Computed values

r2SCAN predicts that the point defect Mg_Sn in L12 Pd3Sn (1 in 8) has an a of 3.994 angstrom, an average bond length at the dopant site (12 nearest neighbors) of 2.816 angstrom and a lattice volume change on a per-atom basis of -0.627 %.
r2SCAN predicts that the point defect Ca_Mg (site 2 of 2) in Mg2ZnWO6 (space group R3) (1 in 8) has an a of 5.215 angstrom, a unit-cell parameter c of 13.96 angstrom, an average bond length at the dopant site (6 nearest neighbors) of 2.262 angstrom and a lattice volume change on a per-atom basis of 3.024 %.
r2SCAN predicts that C substituting for N (6-fold site) in Ca3Ta3WN8 (space group R-3m) (1 in 16) has an a of 6.222 angstrom, a unit-cell parameter c of 16.89 angstrom, an average bond length at the dopant site (6 nearest neighbors) of 2.290 angstrom and a lattice volume change on a per-atom basis of 0.882 %.
r2SCAN gives CoNi (space group P-3m1) an a of 2.464 angstrom and a unit-cell parameter c of 8.052 angstrom.
r2SCAN predicts that the point defect Li_Zn in Ag2Zn2Sn (space group P4/mbm) (1 in 12) has an a of 7.757 angstrom, a unit-cell parameter c of 3.015 angstrom, an average bond length at the dopant site (11 nearest neighbors) of 2.866 angstrom and a lattice volume change on a per-atom basis of -0.115 %.
r2SCAN gives As substituting for Te in Cu2CdGeTe4 (space group I-42m) (1 in 16) an a of 6.132 angstrom, a unit-cell parameter c of 12.00 angstrom, an average bond length at the dopant site (4 nearest neighbors) of 2.439 angstrom and a lattice volume change on a per-atom basis of -1.638 %.
r2SCAN predicts that Mo substituting for Ti in NiAs-type TiSe (space group P63/mmc) (1 in 18) has an a of 3.428 angstrom, a unit-cell parameter c of 6.729 angstrom, an average bond length at the dopant site (6 nearest neighbors) of 2.616 angstrom and a lattice volume change on a per-atom basis of -0.190 %.
r2SCAN gives Zr substituting for Ta (site 2 of 2) in K2BaTa3O9 (space group P-3m1) (1 in 6) an a of 5.725 angstrom, a unit-cell parameter c of 7.016 angstrom, an average bond length at the dopant site (6 nearest neighbors) of 2.101 angstrom and a lattice volume change on a per-atom basis of 1.724 %.
r2SCAN predicts that SnCr2Te4 (space group I41/amd) has an a of 8.447 angstrom and a unit-cell parameter c of 11.95 angstrom.
r2SCAN gives Mn substituting for Ti in MgTi2O4 (space group Fd-3m) (25% Mn) an a of 8.522 angstrom, an average bond length at the dopant site (6 nearest neighbors) of 2.138 angstrom and a lattice volume change on a per-atom basis of 1.323 %.
PBEsol predicts that CePtBi (space group F-43m) has an a of 6.763 angstrom, a mass per unit volume of 11.69 g/cc, an average nearest-neighbor distance of 2.928 angstrom and a closest atom–atom distance of 2.928 angstrom.
r2SCAN gives Co substituting for Ni in ScNi4Ga (space group F-43m) (1 in 16) an a of 6.699 angstrom, an average bond length at the dopant site (6 nearest neighbors) of 2.356 angstrom and a lattice volume change on a per-atom basis of -0.150 %.
PBEsol gives Zr substituting for Ca in CaAg2In2 (space group Fmmm) (1 in 6) an a of 5.998 angstrom, a b lattice parameter of 6.002 angstrom, a unit-cell parameter c of 25.22 angstrom, an average bond length at the dopant site (16 nearest neighbors) of 3.532 angstrom and a lattice volume change on a per-atom basis of -2.307 %.
r2SCAN predicts that the point defect Be_Zn in wurtzite ZnSe (1 in 24) has an a of 3.984 angstrom, a unit-cell parameter c of 6.548 angstrom, an average bond length at the dopant site (4 nearest neighbors) of 2.281 angstrom and a lattice volume change on a per-atom basis of -1.115 %.
r2SCAN gives the point defect Ge_N (site 2 of 2) in arsenopyrite-type IrN2 (1 in 32) an a of 4.888 angstrom, a b lattice parameter of 4.949 angstrom, a unit-cell parameter c of 4.924 angstrom, a mean dopant–nearest-neighbour distance of 1.771 angstrom and a lattice volume change on a per-atom basis of 3.024 %.
PBEsol predicts that the point defect Ga_In in Mn3Pd4In (space group I4/mmm) (1 in 4) has an a of 3.996 angstrom, a unit-cell parameter c of 14.60 angstrom, an average bond length at the dopant site (12 nearest neighbors) of 2.734 angstrom and a lattice volume change on a per-atom basis of -1.209 %.
r2SCAN gives Mn3GeSn2 (space group P6/mmm) an a of 5.200 angstrom and a unit-cell parameter c of 4.622 angstrom.
PBEsol gives the point defect N_O (site 1 of 4) in Gd3SbO7 (space group Cmcm) (1 in 28) (remark: doubtful) an a of 7.444 angstrom, a b lattice parameter of 10.62 angstrom, a unit-cell parameter c of 7.536 angstrom, an average bond length at the dopant site (4 nearest neighbors) of 2.312 angstrom and a lattice volume change on a per-atom basis of 0.086 %.
r2SCAN predicts that the point defect Zn_Co in a sheet of CoAlCl6 (1 in 4) (remark: doubtful: the cells may be in different spin or electronic states, so their differences needn't come from the stated change) has an a of 6.016 angstrom and a relative change in area per atom of 5.343 %.
r2SCAN predicts that the point defect Mg_Li in Li2VGeO5 (space group P4/nmm) (12.5% Mg) has an a of 6.556 angstrom, a unit-cell parameter c of 4.479 angstrom, an average bond length at the dopant site (4 nearest neighbors) of 2.055 angstrom and a lattice volume change on a per-atom basis of 0.867 %.
r2SCAN gives the point defect Se_Te (5-fold site) in La4Te7 (space group Cmm2) (1 in 21) an a of 8.995 angstrom, a b lattice parameter of 8.998 angstrom, a unit-cell parameter c of 9.196 angstrom, an average bond length at the dopant site (5 nearest neighbors) of 3.212 angstrom and a lattice volume change on a per-atom basis of -0.954 %.
r2SCAN predicts that Li2CdGeS4 (space group Fmm2) has an a of 7.830 angstrom, a b lattice parameter of 7.842 angstrom, a unit-cell parameter c of 11.01 angstrom, a mass per unit volume of 3.213 g/cc, an average nearest-neighbor distance of 2.311 angstrom and a mean interatomic distance between cadmium and its 4 nearest neighbouring atoms of 2.564 angstrom.
r2SCAN gives a sheet of NbMn2S6 an a of 3.362 angstrom, a b lattice parameter of 17.32 angstrom and a z_max − z_min of the atomic positions of 2.957 angstrom.
r2SCAN predicts that Na substituting for Si in fluorite-type CoSi2 (space group Fm-3m) (1 in 16) has an a of 5.366 angstrom, an average bond length at the dopant site (4 nearest neighbors) of 2.443 angstrom and a lattice volume change on a per-atom basis of 2.908 %.
PBEsol predicts that Fe5PtPd4 (space group P4/mmm) has an a of 2.672 angstrom and a unit-cell parameter c of 18.56 angstrom.
r2SCAN gives ZnGaAlS4 (space group I-4) an a of 5.306 angstrom and a unit-cell parameter c of 10.39 angstrom.
r2SCAN predicts that CdTiO3 (space group Pmc21) has an a of 7.612 angstrom, a b lattice parameter of 5.320 angstrom and a unit-cell parameter c of 5.442 angstrom.
r2SCAN predicts that FePt4Ni3 (space group P4mm) has an a of 3.796 angstrom and a unit-cell parameter c of 7.395 angstrom.
r2SCAN gives Li6NCl3 (space group P-3m1) an a of 3.615 angstrom and a unit-cell parameter c of 12.41 angstrom.
HSE06 predicts that LiCl (space group P63/mmc) has an a of 3.574 angstrom, a unit-cell parameter c of 6.028 angstrom, a mass per unit volume of 2.111 g/cc, an average nearest-neighbor distance of 2.555 angstrom and a closest atom–atom distance of 2.555 angstrom. In experiments on LiCl (Fm-3m), the density is 2.07 g/cm³ (theoretical density).
r2SCAN gives Sc3In2AlN6 (space group P2/m) an a of 5.515 angstrom, a b lattice parameter of 3.160 angstrom and a unit-cell parameter c of 7.784 angstrom.
r2SCAN gives YbPdPb (space group P-62m) an a of 7.850 angstrom and a unit-cell parameter c of 3.831 angstrom.